Calculated properties

## freestanding Hf0.5Zr0.5O2 membrane with (-111) faces and 6 cation layers, derived from the monoclinic P21/c polymorph, Hf/Zr alternating plane by plane, clean surfaces, 1 substitutional Mg at Hf sites with 1 O vacancy in a 44 Å² lateral cell, dopants in the surface cation layer
r²SCAN+rVV10 results
remark: not checked against measurements
mean change on doping in the bond vectors of cation layer 1 (counted from the face near the dopants): 0.44 Å
mean change on doping in the bond vectors of cation layer 2 (counted from the face near the dopants): 0.09 Å
mean change on doping in the bond vectors of cation layer 3 (counted from the face near the dopants): 0.04 Å
mean change on doping in the bond vectors of cation layer 4 (counted from the face near the dopants): 0.02 Å
mean change on doping in the bond vectors of cation layer 5 (counted from the face near the dopants): 0.01 Å
mean change on doping in the bond vectors of cation layer 6 (counted from the face near the dopants): 0.01 Å

## freestanding HfO2 membrane with (-111) faces and 6 cation layers, derived from the monoclinic P21/c polymorph, with 2 H2O taken up on each face, doped with 1 La for Hf and 1 interstitial H per 44 Å² cell, dopants in the middle layers
r²SCAN+rVV10 results
remark: not checked against measurements
mean change on doping in the bond vectors of cation layer 1 (counted from the surface, mean of both faces): 0.05 Å
mean change on doping in the bond vectors of cation layer 2 (counted from the surface, mean of both faces): 0.09 Å
mean change on doping in the bond vectors of cation layer 3 (counted from the surface, mean of both faces): 0.17 Å